Computed values

Crystal; Symmetry; Case; Method; Net moment [μB/atom]
MnCd₃S₃Se; #38; -1% (001) biaxial strain; MS1; 0.6